First-principles data

Task: estimate the PET-OMAD-S (machine-learned potential) result for the rhombohedral Ba$_4$InZn$_2$ (11$\bar{2}$0) surface (R$\bar{3}$m, No. 166) (8.6 Å slab).
Answer: surface energy 0.33 J/m2